HSE06 with spin-orbit coupling where it matters, averaged at 300 K, over all directions gives Cu₂CdSnTe₃S in Cm, no. 8 a mean hole mass in HSE06 of 0.48 mₑ. HSE06 with spin-orbit coupling where it matters, averaged at 300 K, over all directions gives zinc blende BeTe a mean hole mass in HSE06 of 0.39 mₑ. HSE06 with spin-orbit coupling where it matters, averaged at 300 K, over all directions predicts that Sr(N₃)₂ in Fddd, no. 70 has a mean hole mass in HSE06 of 4.88 mₑ. HSE06 with spin-orbit coupling where it matters, averaged at 300 K, over all directions predicts that SrAg₂GeS₄ in I222, no. 23 has a mean hole mass in HSE06 of 0.43 mₑ. HSE06 with spin-orbit coupling where it matters, averaged at 300 K, over all directions predicts that AgCuHgSiS4 in I-4 has a mean hole mass in HSE06 of 1.13 mₑ. HSE06 with spin-orbit coupling where it matters, averaged at 300 K, over all directions gives Ba₃Ag₂S₄ in C2/m, no. 12 a mean hole mass in HSE06 of 1.18 mₑ. HSE06 with spin-orbit coupling where it matters, averaged at 300 K, over all directions predicts that orthorhombic Cu₂ZnSiS₄ has a mean hole mass in HSE06 of 1.05 mₑ. HSE06 with spin-orbit coupling where it matters, averaged at 300 K, over all directions gives AgHg₂GaSe₄ in I-42m, no. 121 a mean hole mass in HSE06 of 0.82 mₑ. HSE06 with spin-orbit coupling where it matters, averaged at 300 K, over all directions gives Ag₄CdGe₂S₇ in Cc, no. 9 a mean hole mass in HSE06 of 1.59 mₑ. HSE06 with spin-orbit coupling where it matters, averaged at 300 K, over all directions gives luzonite-type Ga₃AlAs₄ a mean hole mass in HSE06 of 0.42 mₑ. HSE06 with spin-orbit coupling where it matters, averaged at 300 K, over all directions predicts that zinc blende MgTe has a mean hole mass in HSE06 of 0.92 mₑ. HSE06 with spin-orbit coupling where it matters, averaged at 300 K, over all directions gives ScInS₂ in P6₃/mmc, no. 194 a mean hole mass in HSE06 of 0.30 mₑ.